First-principles data

With ωB97X-D3(BJ), we obtain for gaseous Ru(chd)⁺ (doublet, cation of: (1,3-cyclohexadiene)ruthenium) a minimum Ru–C distance between central atom and ligand of 2.090 Å and a longest center-to-ligand Ru–C distance of 2.096 Å.

With ωB97X-D3(BJ), we obtain for gaseous Ru(allyl)Br(CO) (name: (allyl)bromo(carbonyl)ruthenium) a minimum Ru–C distance between central atom and ligand of 1.788 Å, a longest center-to-ligand Ru–C distance of 2.137 Å, a ruthenium–bromine distance of 2.386 Å, an angle Br-Ru-C of 103 °, a Br-Ru-allyl angle of 161 degrees and a C-Ru-allyl angle of 96 degrees.

With ωB97X-D3(BJ), we obtain for gaseous Ru(CO)2(PMe3) (name: dicarbonyl(trimethylphosphine)ruthenium) a minimum Ru–C distance between central atom and ligand of 1.781 Å, a longest center-to-ligand Ru–C distance of 1.899 Å, a ruthenium–phosphorus distance of 2.356 Å, a θ(C–Ru–C) of 89 °, a θ_min(C–Ru–P) of 87 ° and a largest C–Ru–P bond angle of 176 °.

Calculations on gaseous Ru(allyl)Br(CO)3⁺ (doublet, cation of: (allyl)bromotricarbonylruthenium) with ωB97X-D3(BJ) yield a minimum Ru–C distance between central atom and ligand of 1.981 Å, a longest center-to-ligand Ru–C distance of 2.261 Å, a ruthenium–bromine distance of 2.395 Å, a θ_min(Br–Ru–C) of 85 °, a largest Br–Ru–C bond angle of 105 ° and a Br-Ru-allyl angle of 137 degrees.

Calculations on gaseous Ru(allyl)2(CO) (name: bis(allyl)(carbonyl)ruthenium) with ωB97X-D3(BJ) yield a minimum Ru–C distance between central atom and ligand of 1.777 Å, a longest center-to-ligand Ru–C distance of 2.166 Å, a C-Ru-allyl angle of 99 degrees and an allyl-Ru-allyl angle of 161 degrees.

With ωB97X-D3(BJ), we obtain for gaseous Ru(allyl)Cl(CO)2⁻ (doublet, anion of: (allyl)dicarbonylchlororuthenium) a minimum Ru–C distance between central atom and ligand of 1.844 Å, a longest center-to-ligand Ru–C distance of 2.268 Å, a ruthenium–chlorine distance of 2.470 Å, a θ(C–Ru–C) of 92 °, a θ_min(C–Ru–Cl) of 91 ° and a largest C–Ru–Cl bond angle of 156 °.

Calculations on gaseous Ru(EtCp)Et(CO)2⁻ (doublet, anion of: dicarbonyl(ethyl)(ethylcyclopentadienyl)ruthenium) with ωB97X-D3(BJ) yield a minimum Ru–C distance between central atom and ligand of 1.809 Å, a longest center-to-ligand Ru–C distance of 2.381 Å, a smallest C–Ru–C valence angle of 86 °, a ∠(C–Ru–C)_max of 92 °, a smallest C-Ru-EtCp angle of 122 degrees and a largest C-Ru-EtCp angle of 132 degrees.

Calculations on gaseous Ru(tmm)(CO)3 (tmm: trimethylenemethane) with PBE0-D3(BJ) yield a distance from the Ru centre to the nearest C ligand atom of 1.914 Å, a longest Ru-C bond length from the central atom to a ligand of 2.223 Å, an IAO atomic charge at the Ru center of 0.66 e and a net Bader charge on the Ru center of 0.81 e.

Calculations on gaseous Ru(C2H4)(CO)⁺ (doublet, cation of: carbonyl(ethylene)ruthenium) with ωB97X-D3(BJ) yield a minimum Ru–C distance between central atom and ligand of 1.835 Å, a longest center-to-ligand Ru–C distance of 2.103 Å and a C-Ru-C2H4 angle of 92 degrees.

Calculations on gaseous Ru(cod)(CO)2⁺ (doublet, cation of: dicarbonyl(1,5-cyclooctadiene)ruthenium) with ωB97X-D3(BJ) yield a minimum Ru–C distance between central atom and ligand of 1.933 Å, a longest center-to-ligand Ru–C distance of 2.352 Å, a θ(C–Ru–C) of 91 ° and a C-Ru-cod angle of 134 degrees.

Calculations on gaseous RuMe3⁺ (triplet, cation of: trimethylruthenium) with ωB97X-D3(BJ) yield a minimum Ru–C distance between central atom and ligand of 1.976 Å, a longest center-to-ligand Ru–C distance of 1.993 Å, a smallest C–Ru–C valence angle of 98 ° and a ∠(C–Ru–C)_max of 105 °.

With ωB97X-D3(BJ), we obtain for gaseous Ru(CO)3(NMe3)⁺ (doublet, cation of: tricarbonyl(trimethylamine)ruthenium) a minimum Ru–C distance between central atom and ligand of 1.923 Å, a longest center-to-ligand Ru–C distance of 1.990 Å, a ruthenium–nitrogen distance of 2.189 Å, a smallest C–Ru–C valence angle of 88 °, a ∠(C–Ru–C)_max of 176 ° and a θ_min(C–Ru–N) of 91 °.

With PBE0-D3(BJ), we obtain for gaseous Ru(CO)4(SMe2) a smallest Ru-C interatomic distance, central atom to ligand of 1.885 Å, a longest Ru-C bond length, centre to ligand of 1.933 Å, a R(Ru-S), central atom-ligand of 2.419 Å, an IAO atomic charge at the Ru center of 0.45 e and a q_Bader(Ru), central atom of 0.67 e.

Calculations on gaseous Ru(CO)4(NCMe) (name: (acetonitrile)tetracarbonylruthenium) with ωB97X-D3(BJ) yield a minimum Ru–C distance between central atom and ligand of 1.880 Å, a longest center-to-ligand Ru–C distance of 1.948 Å, a ruthenium–nitrogen distance of 2.095 Å, a smallest C–Ru–C valence angle of 91 °, a ∠(C–Ru–C)_max of 120 ° and a θ_min(C–Ru–N) of 89 °.

With ωB97X-D3(BJ), we obtain for gaseous Ru(EtCp)2⁺ (doublet, cation of: bis(ethylcyclopentadienyl)ruthenium) a minimum Ru–C distance between central atom and ligand of 2.170 Å, a longest center-to-ligand Ru–C distance of 2.268 Å and a EtCp-Ru-EtCp angle of 178 degrees.

With ωB97X-D3(BJ), we obtain for gaseous Ru(chd)(CO)⁺ (doublet, cation of: carbonyl(1,3-cyclohexadiene)ruthenium) a minimum Ru–C distance between central atom and ligand of 1.945 Å, a longest center-to-ligand Ru–C distance of 2.279 Å and a C-Ru-chd angle of 132 degrees.

Calculations on gaseous Ru(C2Me2)(CO)3⁻ (doublet, anion of: (2-butyne)tricarbonylruthenium) with ωB97X-D3(BJ) yield a minimum Ru–C distance between central atom and ligand of 1.884 Å, a longest center-to-ligand Ru–C distance of 2.079 Å, a smallest C–Ru–C valence angle of 98 °, a ∠(C–Ru–C)_max of 103 °, a smallest C-Ru-C2Me2 angle of 111 degrees and a largest C-Ru-C2Me2 angle of 122 degrees.

Calculations on gaseous Ru(PhEt)(C4H6)⁻ (doublet, anion of: (butadiene)(ethylbenzene)ruthenium) with ωB97X-D3(BJ) (remark: the ion is at best metastable) yield a minimum Ru–C distance between central atom and ligand of 2.098 Å, a longest center-to-ligand Ru–C distance of 2.622 Å and a C4H6-Ru-PhEt angle of 175 degrees.

Calculations on gaseous Ru(dmpd)⁻ (triplet, anion of: (2,4-dimethylpentadienyl)ruthenium) with ωB97X-D3(BJ) yield a minimum Ru–C distance between central atom and ligand of 2.129 Å and a longest center-to-ligand Ru–C distance of 2.215 Å.

Calculations on gaseous RuCp(CO)2⁺ (singlet, cation of: dicarbonyl(cyclopentadienyl)ruthenium) with ωB97X-D3(BJ) yield a minimum Ru–C distance between central atom and ligand of 1.944 Å, a longest center-to-ligand Ru–C distance of 2.217 Å, a θ(C–Ru–C) of 93 ° and a ∠(C–Ru–Cp_cent) of 124 °.

Calculations on gaseous Ru(EtCp)(dmpd) (dmpd: 2,4-dimethylpentadienyl) with PBE0-D3(BJ) yield a distance from the Ru centre to the nearest C ligand atom of 2.144 Å, a longest Ru-C bond length from the central atom to a ligand of 2.214 Å, an IAO atomic charge at the Ru center of 0.66 e and a net Bader charge on the Ru center of 0.68 e.

Calculations on gaseous Ru(chd)(CO)2 (name: dicarbonyl(1,3-cyclohexadiene)ruthenium) with ωB97X-D3(BJ) yield a minimum Ru–C distance between central atom and ligand of 1.895 Å, a longest center-to-ligand Ru–C distance of 2.217 Å, a θ(C–Ru–C) of 97 °, a smallest C-Ru-chd angle of 122 degrees and a largest C-Ru-chd angle of 124 degrees.

With ωB97X-D3(BJ), we obtain for gaseous Ru(CO)4(thf)⁻ (doublet, in loosely held pieces, anion of: tetracarbonyl(tetrahydrofuran)ruthenium) a minimum Ru-C distance of 1.885 Å.

Calculations on gaseous Ru(CO)3(PF3) (name: tricarbonyl(trifluorophosphine)ruthenium) with ωB97X-D3(BJ) yield a minimum Ru–C distance between central atom and ligand of 1.907 Å, a longest center-to-ligand Ru–C distance of 1.946 Å, a ruthenium–phosphorus distance of 2.172 Å, a smallest C–Ru–C valence angle of 92 °, a ∠(C–Ru–C)_max of 174 ° and a θ_min(C–Ru–P) of 91 °.